Simulation summary

With HSE06 ΔSCF on r2SCAN geometries, we obtain for an interstitial rhodium atom (Rh_i) in diamond cubic Si (charge -1, atom: Rh with 10 Si at 2.37 to 3.00 Å, part of the defect) (remark: such values missed their lab check, which had only other elements; one k-point can split like atoms by about 0.3 eV) a Rh 3d XPS chemical shift vs. Rh on the Si site (q = -1) of -0.98 eV.
Calculations on the formation of RuO2(SiH3O)(OH) from RuO4 and SiH4 via gas-phase addition with transition-state theory with Eckart tunneling on ωB97M-V//ωB97X-D3(BJ) (remark: not checked against measurements; may be far slower at low pressure) yield a log10 of the high-pressure-limit rate constant (cm³ molecule⁻¹ s⁻¹) at 100 °C of -17.3, a log10 of the high-pressure-limit rate constant (cm³ molecule⁻¹ s⁻¹) at 200 °C of -16.2, a log10 of the high-pressure-limit rate constant (cm³ molecule⁻¹ s⁻¹) at 300 °C of -15.5 and a log10 of the high-pressure-limit rate constant (cm³ molecule⁻¹ s⁻¹) at 400 °C of -14.9.
With DD-RSH-CAM, we obtain for carbon on the nitrogen site (C_N) in ordered Sc0.125Al0.875N (space group Cm) (an ordered alloy, on the 4b site with 3 Al + 1 Sc neighbours at a mean 1.91 Å) (remark: this method missed its lab check on levels) a FWHM at 300 K of the luminescence from hole capture by a centre of charge -1 of 0.60 eV.
Calculations on a vacant oxygen site (Va_O) in monoclinic ZrO2 (space group P21/c) (on the O site with 3 Zr neighbours at a mean 2.09 Å, net spin 0 μB at charge +2 and 1 μB at charge +1) with DFT (r2SCAN) (remark: from an extrapolated curve; such barriers missed their lab check, and real ones can be far lower) yield a classical barrier for electron capture at charge state +2 (configuration-coordinate diagram) of 0.02 eV.
Calculations on Cl on O's site in amorphous Ga-Zn oxide (Ga:Zn = 1:5) (at an O site originally bonded to Zn at 1.90 Å, Zn at 1.95 Å, Zn at 1.99 Å, Zn at 2.06 Å, Fermi level at the conduction band minimum, against ½Cl2 and ½O2) with HISS (remark: a learned potential made the glass; not checked against measurements; one site in one model) yield a formation energy in charge state +1 of 2.18 eV.
With r2SCAN molecular dynamics, we obtain for one impact of a neutral 15 eV He atom on bare W(100) (incident along the normal, on a line that passes 0.35 Å from W 1.5 Å below the top and 1.87 Å from W 3.1 Å below the top, slab at 0 K, depths below the host's highest atom, negative above it) (remark: one trajectory, not a mean) a ΔE_pot(t = 17.8 fs) of 5.27 eV, a ΔE_pot(t = 24.7 fs) of 1.52 eV, a ΔE_pot(t = 27.4 fs) of 0.77 eV, a ΔE_pot(t = 30 fs) of 0.48 eV, a ΔE_pot(t = 35.1 fs) of 0.40 eV and a ΔE_pot(t = 75.3 fs) of 1.13 eV.
With PBE0-D3(BJ), we obtain for the gas-phase reaction Zn(iPr)2 → ZnH(iPr) + propene an imaginary frequency of the transition state (absolute value) of 854 1/cm, a d(C-H) of the breaking bond in the transition state of 1.633 Å, a d(Zn-C) of the breaking bond in the transition state of 2.093 Å and a d(Zn-H) of the forming bond in the transition state of 1.671 Å.
Calculations on a recoiling O atom in SiO2 (α-quartz structure, bonded to 2 Si, 180-atom cell at 0 K, kicked about 3° off [000-1], 45° from pointing at a bonded neighbour, on a line that passes 1.2 Å from the Si atom 1.1 Å ahead, one trajectory after a recoil of 20.6 eV) with PBEsol on r2SCAN geometries (remark: not checked against measurements) yield a total formation energy of the relaxed residual defects of 8.73 eV.
With LAK on r2SCAN geometries, we obtain for an O atom (of a hydroxyl; neighbours Zn at 2.02 Å (which has 4 O), Zn at 2.12 Å (4 O), In at 2.15 Å (5 O); H at 0.978 Å; 0.98 Å from the defect) at interstitial H (charge +1; as a hydroxyl; nearest metals Zn at 2.3 Å, Zn at 2.4 Å, In at 2.6 Å, Zn at 2.7 Å and Ga at 2.9 Å) in InGaZnO4 in a low-density amorphous state at 4.75 g/cm³ (remark: such values missed their lab check; a learned potential made the glass) a ¹⁷O quadrupolar coupling constant C_Q of -5.97 MHz and an asymmetry parameter η of the electric field gradient tensor of 0.59.
Calculations on Au_4 cluster on the clean GaAs(110) surface (unreacted with the surface) with DFT (PBEsol) (remark: the same calculation in r2SCAN+rVV10 missed its lab check; the flat form isn't level) yield an energy of the heaped or upright form less the flat-lying form of 0.66 eV.
Calculations on the elementary step Al(CH3)3Cl* + Ti(CH3)Cl2* → Ti(CH3)2Cl2* + Al(CH3)2Cl* on Al-terminated Al3Ti(110) with rev-vdW-DF2 (remark: this method puts whole depositions too far uphill; an adsorbate has partly split) yield a ΔE_r (each adsorbed species calculated separately) of -0.61 eV.
With HSE06 on r2SCAN+rVV10 geometries, we obtain for wurtzite GaN with Y on 8.33% of the cation sites ((0001) film at -2% biaxial strain, one quasi-random Ga44Y4N48 cell, uniform polarization reversal through the layered hexagonal structure) (remark: not checked against measurements) an energy barrier for polarization reversal of 579.3 meV per formula unit.
With DFT (r2SCAN), we obtain for an O atom (bonded to 1 In and 3 Zn at 1.91 to 2.28 Å) in amorphous InGaZnO_x (In/Ga/Zn molar ratio 3/1/1) (defect-free, quenched sample 1) (remark: such values missed their lab check; a learned potential made the glass; the sign means little, as η is near 1) a ¹⁷O quadrupolar coupling constant C_Q of 2.83 MHz and an asymmetry parameter η of the electric field gradient tensor of 0.91.
Calculations on an O atom (neighbours Ga at 1.86 Å (which has 4 O), Ga at 1.88 Å (4 O), Ga at 1.94 Å (6 O)) in a-Ga2O3 (defect-free, quenched sample 2) with r2SCAN ΔSCF (remark: not checked against measurements; a learned potential made the glass) yield an O 1s core-level binding energy shift relative to the O average in the defect-free film of 0.55 eV.
Calculations on Na3Hg2 (space group P42/mnm) (r2SCAN structure) with r2SCAN + Boltzmann transport with a constant relaxation time (remark: this method missed its lab check on Hall coefficients for a constant mean free path; so anisotropic that a polycrystal's value can lie far from the mean) yield a 295 K ordinary Hall coeff. (low field, B along a, − for electrons, + for holes) of 0.155 ×10⁻¹⁰ m³/C, a low-field ordinary Hall coeff. (295 K, B ∥ c, n-type negative) of -12.4 ×10⁻¹⁰ m³/C and a directional mean of the ordinary Hall coefficient for ω_cτ ≪ 1 at 295 K (R_H < 0 for electrons) of -4.04 ×10⁻¹⁰ m³/C.
With (RPA+rSE)@PBEsol//r2SCAN+rVV10, we obtain for the reaction 1/2 H2(g) → H(surface) on H-covered InP(110) at a coverage of 1.4 H atoms/nm², starting from the clean surface (1.47 nm² cell) (remark: r2SCAN+rVV10 missed its lab check on metals) an average reaction energy from zero to this coverage of -0.07 eV.
With r2SCAN+rVV10, we obtain for anatase (TiO2)_8 containing 3 substitutional Ge at Ti positions (one quasi-random cell, stress-free, space group P2) (remark: not checked against measurements) an O contribution to the valence band maximum of 0.98 and a titanium character of the conduction-band-edge states of 0.98.
Calculations on a short-circuited NbN(111)/Zn0.67Mg0.33O(0001)/NbN(111) capacitor with a wurtzite film and Nb-terminated electrodes (8 cation planes thick, ordered alloy with zigzag chains of the rarer cation, rock-salt NbN strained to fit the film, single domain) with r2SCAN+rVV10 (remark: not checked against measurements) yield a bulk ⟨Δz⟩ (mean out-of-plane polar cation–anion offset) of 0.61 Å.
Calculations on gaseous In(C9H15N2)(Me)2 (C9H15N2 has SMILES CC(C)(C)NCc1ccc[n-]1) (from the crystal with space group P21/c, 4 formula units per primitive cell, hypothetical packing copied from the Al analogue) with rev-vdW-DF2 yield a μ of 5.42 D, a mean bond length ⟨d(In–N)⟩ of 2.285 Å and a mean bond length ⟨d(In–C)⟩ of 2.171 Å.
With HSE06 on r2SCAN+rVV10 geometries, we obtain for La dopant on the Hf site at the 180° (010) domain wall in orthorhombic Pca2_1 HfO2 (with the tetragonal pattern kept and the polar layers in register, charge -1, defect at (0, 0, 0) of the non-polar parent's cell, one defect per 106 Å² of wall, wall moving with oxygen staying in its cation tetrahedron) (remark: not checked against measurements) a domain-wall propagation barrier in the absence of the defect, at equal wall area of 0.504 eV.
Calculations on SiH4 adsorbed on chlorinated α-Al2O3(0001), with 5.1 terminal Cl and 5.1 bridging OH per nm² (coverage 0.73 per nm², intact) with r2SCAN+rVV10 yield a min. nonbonded d(H···H), adsorbate-surface of 1.80 Å and a largest-magnitude change in Si-H bond length on adsorption (signed) of 0.018 Å.
Calculations on oxygen vacancy in amorphous In–Ga–O (In:Ga = 1:5) (180-atom sample no. 4, Fermi level at the conduction band minimum, against ½O2) with DFT (r2SCAN) (remark: a learned potential made the glass; not checked against measurements) yield a formation energy at the most stable site in charge state 0 of 2.88 eV.
Calculations on gaseous AlMe3(PH3) (name: trimethyl(phosphine)aluminium) with CCSD(T)//ωB97X-D3(BJ) (remark: not checked against measurements) yield a vertical ionization potential of 9.28 eV and an ionization energy (adiabatic) of 8.23 eV.
Calculations on rhombohedral InGaZnO4 (R3m) with Se substituting for 6.25% of the O (3.1×10²¹ dopants per cm³) (crystal with Ga and Zn in separate layers, periodic array of neutral dopants, site beside 1 Ga and 3 Zn, at the undoped r2SCAN lattice, site symmetry 3m, no spin-orbit coupling) with DFT (r2SCAN) (remark: not checked against measurements; another form is close in energy, and other methods may prefer it; the valence band edge is ill-defined) yield a calculated mean energy of the second-lowest impurity band in the gap (above the valence band edge) of 0.48 eV, a calculated bottom of the second-lowest impurity band in the gap (above the valence band edge) of 0.22 eV, a calculated top of the second-lowest impurity band in the gap (above the valence band edge) of 0.69 eV, a filling of the second-lowest impurity band in the gap of 100 %, a share on Se of the second-lowest impurity band in the gap of 33 % and a share on Se's neighbors of the second-lowest impurity band in the gap of 26 %.